harmonic transition-state theory on RPBE//rev-vdW-DF2 gives Si<sub>2</sub>H<sub>6</sub>* → SiH<sub>3</sub>SiH<sub>2</sub>* + H* on Mo(110) precovered with 3.6 Br/nm² (1.12 nm² cell) (remark: an adsorbate has partly split; it may split as it lands; may be too fast, as any rise to the separated fragments isn't counted; a reactant or product has no intact minimum; further bonds break past the saddle) a log10 of the forward rate coefficient in s⁻¹ at 200 °C of 13.0, a log10 of the forward rate coefficient in s⁻¹ at 300 °C of 13.1 and a log10 of the forward rate coefficient in s⁻¹ at 400 °C of 13.1.
harmonic transition-state theory on r2SCAN+rVV10//rev-vdW-DF2 predicts that CH<sub>3</sub>CH<sub>2</sub>I* → CH<sub>3</sub>CHI* + H* on Ir(111) with 2.5 Me-amd per nm² (1.61 nm² cell, Me-amd: N,N'-dimethylacetamidinate) (remark: the same calculation in rev-vdW-DF2 missed its lab check on clean surfaces' barriers) has a log10 of the forward rate coefficient in s⁻¹ at 200 °C of 3.1, a log10 of the forward rate coefficient in s⁻¹ at 300 °C of 4.6, a log10 of the forward rate coefficient in s⁻¹ at 400 °C of 5.7 and a log10 of the reverse rate constant in s⁻¹ at 300 °C, per site at unit coverages of 0.2.